DFT (r2SCAN) run on ordered In0.75Al0.25As0.5Sb0.5 in #25, neutral As vacancy (next to 2 Al and 2 In), 32 atoms/cell finished: computed energy of the lowest unoccupied state relative to the highest occupied state = 0.000 eV
hybrid DFT (HSE06) run on CsZn2BO3Cl2 in #155, N-on-O substitution, 1 out of 12 finished: computed energy of the lowest unoccupied state relative to the highest occupied state = 3.088 eV, total spin magnetic moment of the cell = 1 μB, largest local magnetic moment (spin contribution) = 0.513 μB